Calculated properties

an O vacancy in amorphous InGaZnO4 (cooled at 270 K/ps) (mean over 4 sites with 1 In + 1 Ga + 2 Zn around the O site) was studied in HSE (remark: a learned potential made the glass; not checked against measurements), where its lowest single-hop barrier (charge +2, the vacancy moves) equals 0.54 eV.